When the (110) intermetallic SrPtIn4 surface (Cmcm, no. 63) (slab thickness = 4.4 Å) is calculated with r2SCAN, the average nearest-neighbor distance ⟨d_NN⟩ is 2.806 Å, the z_max − z_min of the slab's atomic positions is 3.190 Å and the shortest nearest-neighbor distance is 2.699 Å.

We ran r2SCAN on a (001)-oriented surface of titanium chromium carbide (Ti2Cr2C3) (C2/m, no. 12) (slab thickness = 9.6 Å) and found that its near-Fermi-level density of states (DOS, window half-width ≈ 0.2 eV) is 0.455 states/eV per atom, its spin polarisation near the Fermi level is 38.37 % and its max. atomic spin moment m_s is 2.101 μB.

We ran PBEsol on the (11-20) surface of GdPtP (P-6m2) (10.3 Å film) and found that its near-Fermi-level density of states (DOS, window half-width ≈ 0.2 eV) is 0.384 states/eV per atom, its spin polarisation near the Fermi level is -5.31 % and its max. atomic spin moment m_s is 6.984 μB.

When Ni6Au2SnPb11 (Pm) is calculated with PET-OMat-S (machine-learned potential), the bulk elastic modulus is 64 GPa.

We ran PBEsol on Al4AsGaP4 (Imm2, no. 44) and found that its longitudinal wave velocity of the polycrystalline aggregate is 6.939 km/s, its transverse wave speed c_T in a polycrystalline solid is 3.899 km/s and its Debye temperature Θ_D from the average sound velocity is 469.1 K.

We ran PET-OMAD-S (machine-learned potential) on the (11-20) surface of Ga2Al2P3As (P3m1) (5.8 Å film) and found that its surface energy per unit area is 0.83 J m⁻².

We ran HSE06 on the (001) InPoRb surface (Cmcm, no. 63) (slab thickness = 8.3 Å) and found that its VBM depth below vacuum is 3.73 eV.

We ran r2SCAN on O7Sb4 (P-1, no. 2) and found that its calculated density is 6.145 g/cm³, its average nearest-neighbor distance ⟨d_NN⟩ is 1.989 Å, its cell parameter a is 6.611 Å, its unit cell dimension b is 7.384 Å, its unit cell dimension c is 7.396 Å and its mean separation ⟨d⟩ between antimony and its 3 closest neighbors is 2.027 Å.